{"compound": "Cs3RbF8", "space_group": "Immm", "method": "r²SCAN", "transverse wave speed c_T in a polycrystalline solid [km/s]": 1.758, "Debye temperature from elastic constants [K]": 212.1}
{"compound": "Ca2 Cu1 La1", "space_group": "P4mm, No. 99", "system": "Ag_Cu center, sublattice concentration 1/8", "method": "BEEF-vdW", "average DOS within approximately ±0.4 eV of the Fermi level [states/eV per atom]": 1.200}
{"compound": "Mg3 Sc1 Zr2", "space_group": "C2/m, No. 12", "system": "Sc_Zr× center (next to 5 Mg, 1 Sc and 6 Zr), 36-site supercell", "method": "r²SCAN", "average outward breathing displacement of the defect's nearest neighbours [Å]": 0.018, "maximum host-atom displacement Δr_max [Å]": 0.066}
{"compound": "Nb3 P4 Ta1", "space_group": "Cm, No. 8", "system": "Ta_Nb× center (site 2 of 3), 24-site supercell", "method": "r²SCAN", "average outward breathing displacement of the defect's nearest neighbours [Å]": -0.003, "maximum host-atom displacement Δr_max [Å]": 0.005}
{"compound": "As1 Pt3 Y1", "space_group": "I4mm, No. 107", "system": "(100) facet, 8.0 Å slab", "method": "r²SCAN", "specific surface energy [J m-2]": 1.43}
{"compound": "Nb3 S8 Ta1", "space_group": "Immm, No. 71", "method": "HSE06", "average DOS within approximately ±0.4 eV of the Fermi level [states/eV per atom]": 0.403}
{"compound": "strontium borophosphate (SrBPO5)", "space_group": "P3_1, No. 144", "system": "Si_P center, sublattice concentration 1/9", "method": "r2SCANh", "remark": "doubtful: the cell isn't fully relaxed", "calculated maximum gap around the Fermi energy [eV]": 6.032, "calculated HOMO-LUMO energy gap ΔE_HL [eV]": 1.108, "cell spin magnetic moment [μB]": 1, "highest spin magnetic moment among all atomic sites [μB]": 0.422}
{"compound": "Pt2 Rh1 Ti3", "system": "(110)-cut slab, ~8 Å thick ({110} of the parent tetragonal lattice), outermost Pt replaced by Pd", "method": "PBEsol", "average DOS within approximately ±0.2 eV of the Fermi level [states/eV per atom]": 1.346, "spin polarization near the Fermi level [%]": 0.82, "highest spin magnetic moment among all atomic sites [μB]": 0.082}
{"compound": "Cd4 Se1 Te4 Zn1", "space_group": "Cm, No. 8", "method": "HSE06", "average volume per atom [Å³/atom]": 32.6}
{"compound": "Al1 In1 N2", "space_group": "Pna2_1, No. 33", "method": "r²SCAN", "average volume per atom [Å³/atom]": 12.7}
{"compound": "In3GaAl2N6", "space_group": "R3", "system": "neutral In vacancy, 24-atom cell", "method": "LDA", "cell spin magnetic moment [μB]": 3, "highest spin magnetic moment among all atomic sites [μB]": 0.758}
{"compound": "O4 V1 W1", "space_group": "Pbcn, No. 60", "system": "(010) facet, 11.0 Å slab", "method": "HSE06", "remark": "not the ground state", "net magnetic moment μ [μB per atom]": 0.50}